r²SCAN molecular dynamics gives one impact of a neutral 25 eV Ar atom on Si(100)-(2×1) with one OH and one H on each dimer, all OH on the same side of the dimer row (normal incidence, aimed 0.1 Å from the highest Si atom, on a line passing 0.97 Å from H 2.0 Å above the top and 0.73 Å from O 1.5 Å above the top, slab at 0 K, depth measured below the host's highest atom, negative above it) (remark: one trajectory, not a mean) an instantaneous penetration depth of the projectile at 39.3 fs of -1.71 angstrom, an instantaneous penetration depth of the projectile at 53 fs of -1.19 angstrom, an instantaneous penetration depth of the projectile at 128.1 fs of -1.19 angstrom, an instantaneous penetration depth of the projectile at 209.5 fs of -2.23 angstrom, an instantaneous penetration depth of the projectile at 247.2 fs of -2.84 angstrom and an instantaneous penetration depth of the projectile at 313.6 fs of -4.04 angstrom.
B2GP-PLYP-D3(BJ)//ωB97X-D3(BJ) gives gaseous Al(OH2) (name: aquaaluminium) (remark: not checked against measurements; a structure keeps a stray imaginary mode; the neutral has a lower form; this method's vertical and adiabatic electronic energies are in an impossible order, so at least one is poor) an adiabatic electron affinity (AEA) for forming the rearranged anion of 2.76 eV.
G0W0@ωB97X-D3(BJ)//ωB97X-D3(BJ) predicts that gaseous Hf(NHMe)(OMe)3 (name: trimethoxo(methylamido)hafnium) (remark: not checked against measurements) has an IE of occupied level 1, numbered from the top with degenerate levels merged of 8.5 eV, an IE of occupied level 2, numbered from the top with degenerate levels merged of 10.0 eV, an IE of occupied level 3, numbered from the top with degenerate levels merged of 10.3 eV, an IE of occupied level 4, numbered from the top with degenerate levels merged of 10.5 eV, an IE of occupied level 5, numbered from the top with degenerate levels merged of 11.0 eV and an IE of occupied level 6, numbered from the top with degenerate levels merged of 11.7 eV.
RPBE on rescaled r²SCAN geometries predicts that I bound to the Al vacancy in tetragonal titanium trialuminide in I4/mmm (lowest in energy of the symmetry-distinct Al sites) (remark: not checked against measurements; the lowest interstitial has a host atom off its site, which may take a high barrier to reach; a lower, broken-up form of the interstitial isn't counted; includes the vacancy's move to another kind of site) has a base-10 logarithm of the number of vacancies per host atom needed to bind half of the iodine atoms at 100 °C of -68.0, a base-10 logarithm of the number of vacancies per host atom needed to bind half of the iodine atoms at 400 °C of -37.8 and a base-10 logarithm of the number of vacancies per host atom needed to bind half of the iodine atoms at 800 °C of -23.8.
DFT-PBEsol predicts that the band of the C-H stretch of CH3 bonded to Mo and Si (the 3rd highest in wavenumber of 3 such; one mode per cell) at the reacting site before the step F* + SiMe3* → SiMe3F (earlier: SiMe3F dissociates at its bond to F) on bare (110)-oriented Mo (cell area 1.1 nm²) (remark: such values missed their lab check in r2SCAN+rVV10) has a harmonic normal-mode frequency of 2428 cm⁻¹.
LAK on r²SCAN geometries predicts that an O atom (bonded to 3 Ga; 2.77 Å from the defect) at interstitial H (charge +1; as a hydroxyl; nearest metals Ga at 2.4 Å, Ga at 2.5 Å, Ga at 2.7 Å, Ga at 3.0 Å and Ga at 3.5 Å) in amorphous-phase Ga$_{2}$O$_{3}$ (remark: such values missed their lab check; a learned potential made the glass; includes a lasting rearrangement of the glass) has an oxygen-17 quadrupolar coupling C_Q of 4.37 MHz.
rev-vdW-DF2 gives the band of the skeletal bend at N bonded to two C and two W (mixed with the rock of CH3 bonded to N; the highest in wavenumber of 3 such; one mode per cell) at the reacting site after the step SiMe3(NMe2) → SiMe3* + NMe2* on bare W(110) (1.1 nm² cell) (remark: not checked against measurements; the product may have lower forms) an infrared band strength per cell for out-of-plane polarisation of 0.0 km/mol.
HISS predicts that vanadium (V, which isn't a vacancy) on Ti's site in tetragonal SrTiO3 in I4/mcm (net spin 0 μB at charge +1 and 1 μB at charge 0) (remark: depends on the cell's size; may include a distortion of the host itself) has a ΔQ in the one-dimensional configuration coordinate diagram (+1/0) of 2.35 amu^½ Å and a largest shift in atomic position between the relaxed +1 and 0 charge states of 0.17 angstrom.